First-principles data

| formula | case | functional | remark | result |
|---|---|---|---|---|
| CH2C(O)CHCC(CC)CC* dissociation into CH2C(O)CHCC(C)CC* and C* on Ru(10-11) | - | harmonic transition-state theory on rev-vdW-DF2 | this method missed its lab check on barriers | log10 of the forward rate constant in s⁻¹ at 200 °C 3.0; log10 of the forward rate constant in s⁻¹ at 300 °C 4.8; log10 of the forward rate constant in s⁻¹ at 400 °C 6.0; log10 of the backward rate constant in site⁻¹ s⁻¹ at 300 °C and unit coverages -2.0 |
| amorphous MoO3 slab with a surface OH density of 4.1 per nm², modeling the native oxide on molybdenum | reaction O-H* + Hf(NMe2)4 → O-Hf(NMe2)3* + HNMe2 (Hf(NMe2)4 = tetrakis(dimethylamido)hafnium) at a full inhibitor layer of (dimethylamino)trimethylsilane (bound by SiMe3(NMe2) + H* → SiC3H9* + C2H7N; 2.7 per nm²), surface cell area 1.46 nm² | optB88-vdW//r²SCAN+rVV10 | not checked against measurements; a surface atom is drawn up, over an unknown barrier; from a constrained structure, not a true saddle; may be too low, as electrons probably enter the slab's coarsely sampled conduction band; one patch of a glass that a learned potential made; the top may be a constrained point on the way into the layer | apparent barrier (transition state vs. separated reactants) -0.28 eV |
| C2H4 adspecies on the Si termination of C54 TiSi2(111) | - | rev-vdW-DF2 | - | ΔE_ZPE,ads 0.04 eV; adsorbate net charge from Bader charge analysis -1.12 e; adsorption-induced work function change at a coverage of one adsorbate per 1.36 nm² -0.39 eV; highest harmonic wavenumber of the adsorbate 3002 cm-1 |
| InGaZnO4 (amorphous, quench rate = 3 K/ps) | O atom (bonded to 2 Ga and 2 Zn; 3.39 Å from the defect) at interstitial H (charge -1; as a hydroxyl; nearest metals Ga at 2.4 Å, Zn at 2.5 Å, Zn at 2.6 Å, In at 2.7 Å and In at 2.8 Å) | r2SCAN | not checked against measurements; a learned potential made the glass; metals trap two of the electrons, and in HSE06 such forms are almost never as stable as charge +1; includes a lasting rearrangement of the glass; without the cell's charged background, about 0.2 eV higher per unit of positive charge; with the core hole its sign may differ | initial-state O 1s binding energy relative to the average for oxygen in the defect-free film 1.12 eV; initial-state ΔBE(O 1s) vs. the same atom without the defect 0.19 eV |
| Ru(Me-amd)(CO) adsorbed on Al-terminated RuAl(100) | Me-amd: N,N'-dimethylacetamidinate | rev-vdW-DF2 | - | adsorbate net charge from Bader charge analysis -2.80 e; adsorption-induced work function change at a coverage of one adsorbate per 1.07 nm² 0.15 eV; highest harmonic wavenumber of the adsorbate 3089 cm-1 |
| gas-phase reaction InCl2(NCO) → InCl2 + NCO | - | ωB97M-V//PBE0-D3(BJ) | not checked against measurements | bond dissociation enthalpy (BDE) at 298 K 340.8 kJ mol⁻¹; reaction Gibbs free energy at 298 K and 1 bar 294 kJ mol⁻¹; reaction Gibbs free energy at 500 K and 1 bar 260 kJ mol⁻¹; reaction Gibbs free energy at 700 K and 1 bar 226 kJ mol⁻¹ |
| gas-phase dissociative ionization e⁻ + nPrOH → CH3CH2CHOH⁺ + H + 2 e⁻ | parent molecule: 1-propanol | B2GP-PLYP-D3(BJ)//ωB97X-D3(BJ) | this method's mean absolute error is over its lab check's limit | thermochemical threshold at 0 K 10.43 eV |
| cuprite (cuprous oxide) | substitutional H on the O site, optimal growth conditions for doping, H at -0.78 eV and O at -1.57 eV on a chemical-potential scale where the pure elements are 0 | r²SCAN with HSE06 band edges | not checked against measurements | ΔE_f(q = +1) with the Fermi energy at the VBM 1.01 eV; ΔE_f(q = 0) with the Fermi energy at the VBM 2.15 eV; ΔE_f(q = -1) with the Fermi energy at the VBM 3.80 eV; midgap formation energy 2.03 eV |